* Ga6N2P3As (Cm): PBEsol V/N 17.2 Å^3/atom
* ordered RhGa0.25Al0.75 (P4/mmm): PBEsol V/N 13.2 Å^3/atom